[RPBE] cubic Al₂Sc₆N in Fm-3m, compare: mixture: V0 (RPBE) = 20.01 Å³ per atom, E_form (GGA-RPBE) = -0.632 eV atom⁻¹, maximum local magnetic moment (RPBE) = 0.00 μ_B